Computed values

formula & symmetry & system & theory & remark & result & experiment \\
\hline
ordered In0.375Ga0.625N & #8 & neutral gallium-site vacancy (site 3 of 3), 32 atoms/cell & DD-RSH-CAM & doubtful: the moment doesn't fit the electron count, so bands are partly filled on this k-mesh & net spin magnetic moment per cell 2 Bohr magnetons; maximum site-projected spin moment 0.613 Bohr magnetons & - \\
beta-cobalt aluminide & - & platinum incorporated on the cobalt sublattice, on 1 of 16 sublattice sites & PBEsol & - & ΔE_sub -0.40 eV & - \\
intermetallic Zr5Ni2Pt & #115 & - & PBEsol & - & E_form -0.34 eV per atom & - \\
alpha-molybdenum(VI) oxide & #62 & gold incorporated on the molybdenum sublattice, with 12.5% gold & LDA & - & net spin magnetic moment per cell 1 Bohr magnetons; maximum site-projected spin moment 0.484 Bohr magnetons & - \\
titanium platinum silicide (Ti3Pt4Si4) & #12 & arsenic incorporated on the silicon sublattice (next to 6 Pt and 3 Ti), on 1 of 12 sublattice sites & PET-OMAD-S (machine-learned potential) & - & ΔE_sub 1.62 eV & - \\
Al5AsSb4 & Imm2 & - & r2SCAN+rVV10 & - & electron effective mass 0.37 m₀ & - \\
intermetallic Mg6Pt5Ag & #10 & (001) face, 6.8 Å thick film & r2SCAN+D3(BJ) & doubtful & DOS near EF (about ±0.2 eV) 0.292 states/eV per atom & - \\
Ga3As2N & Cmc21 & - & r2SCAN & - & vt (polycrystal) 3.282 km/s; Debye temperature derived from elastic moduli 412.4 K & - \\
palladium selenide (Pd2Se3) & #167 & - & HSE12s & - & DOS near EF (about ±0.4 eV) 0.396 states/eV per atom & - \\
gold antimonide (Au3Sb2) & #55 & (010) face, 16.8 Å thick film & r2SCAN & - & surface energy σ 0.45 J m⁻² & - \\
HgO & P3221 & Ir substituting for Hg, 8.33% Ir & DD-r2SCANH & doubtful & theoretical widest DOS gap near the Fermi level EF 0.784 eV & undoped HgO (Pnma): band gap = 2.15 eV (300 K) \\
strontium hafnium cobalt oxide (Sr4HfCoO8) & #65 & neutral strontium-site vacancy (site 1 of 2), 28-site supercell, all Δμ = 0 relative to the elemental phases & HSE06 & - & formation energy 8.68 eV & - \\
ordered ZnS0.6Se0.4 & #44 & (100) face, 3.9 Å thick film & PBEsol & - & electron affinity 3.29 eV & - \\
CrRh2Sn & I4/mmm & neutral Cr vacancy, 32-atom cell & r2SCAN & - & mean outward displacement of first-shell atoms from the defect site 0.006 Å; greatest distance moved by any host atom 0.101 Å & - \\
Mo3RuCo2Si3 & P3m1 & (11-20) surface, 5.9 Å film & HSEsol & - & theoretical energy band gap 0.00 eV & - \\
vanadium selenide (VSe5) & - & two-dimensional structure & r2SCAN+D3(BJ) & - & spin polarization around the Fermi energy 39.68 %; maximum site-projected spin moment 1.305 Bohr magnetons & - \\
intermetallic LaInAl & #62 & thallium incorporated on the indium sublattice, with 25% thallium & r2SCAN & - & length of lattice vector a 7.641 Å; unit-cell parameter b 4.650 Å; unit cell dimension c 8.875 Å; doped-site bond distance d_avg, averaged over the 4 nearest neighbours 2.923 Å; volume change per atom 0.352 % & - \\
Cs2GeClBr5 & I4mm & Si substituting for Ge, 1 in 4 & TM & - & theoretical widest DOS gap near the Fermi level EF 1.786 eV; theoretical electronic gap between occupied and empty levels 1.244 eV & - \\
Y2RuNi & P4/mmm & - & LDA & - & DOS near EF (about ±0.4 eV) 0.487 states/eV per atom & - \\
intermetallic Nb2PtAl3 & #194 & (10-10) face, 9.0 Å thick film & r2SCAN+SOC & - & work function Φ 3.98 eV & - \\
ordered InP0.2As0.8 & #44 & (100) face, 8.5 Å thick film & LDA & - & valence band maximum below the vacuum level 5.15 eV & - \\
tungsten diarsenide (WAs2) & #12 & chlorine incorporated on the arsenic sublattice (8-fold site), on 1 of 24 sublattice sites & r2SCAN & - & length of lattice vector a 9.073 Å; unit-cell parameter b 3.345 Å; unit cell dimension c 7.746 Å; doped-site bond distance d_avg, averaged over the 8 nearest neighbours 2.899 Å; volume change per atom 0.382 % & - \\
manganese dioxide (MnO2) & #58 & neutral oxygen-site vacancy, 24 atoms/cell & HSE06 & - & DOS near EF (about ±0.4 eV) 0.018 states/eV per atom; net spin magnetic moment per cell 0.000 Bohr magnetons; maximum site-projected spin moment 3.266 Bohr magnetons & - \\
ordered AlAs0.5Sb0.5 & #6 & zinc incorporated on the aluminum sublattice (site 1 of 6), on 1 of 12 sublattice sites & PET-OMAD-S (machine-learned potential) & - & ΔE_sub 0.62 eV & - \\